r2SCAN meta-GGA run on AlCuTi (#187), Cu_Al (q = 0) defect, 36-atom supercell finished: density of states within about 0.4 eV of the Fermi level = 0.754 states/eV per atom
r2SCAN meta-GGA run on Heusler TiCu2In (Fm-3m), neutral Ti-on-Cu antisite, 32-atom cell finished: mean outward shift of the defect site's first shell of neighbours = 0.052 Å, largest shift of a host atom = 0.065 Å
HSE06 hybrid DFT run on CdZn3O4 (Pm), Ag substituting for Cd (site 2 of 2), 1 in 4 finished: calculated gap between filled and empty levels = 0.693 eV, net spin moment of the cell = 1 μB, largest spin moment on one atom = 0.354 μB
MACE-MPA-0 (machine-learned potential) run on MgYNi2Si2 (P-3m1), (11-20) surface, 6.0 Å film finished: surface energy = 1.41 J/m²
mBEEF run on Al2MgSe4, Ge_Al defect in a sheet, 1 out of 8 (remark: doubtful: the moment doesn't fit the electron count, so bands are partly filled on this k-mesh) finished: calculated widest gap near the Fermi level = 0.533 eV, calculated gap between filled and empty levels = 0.000 eV
r2SCAN meta-GGA run on Al2In4P3Sb2As (#146) finished: density = 4.726 g/cm³, mean distance to the nearest neighbour = 2.555 Å, lattice constant a = 7.312 Å, lattice constant c = 21.05 Å, mean distance from As to its 4 nearest neighbours = 2.578 Å, mean distance from Sb to its 4 nearest neighbours = 2.726 Å
DFT-LDA run on SnNi2U2(100) slab (#127), 10.0 Å slab finished: work function = 3.72 eV
HSE06 hybrid DFT run on MoTiZr3C5 (#8), Ti_Zr (q = 0) defect (site 3 of 3), relative to the pure elements, supercell of 30 atoms (remark: doubtful: it includes the strain energy of another functional's geometry) finished: formation energy = 0.00 eV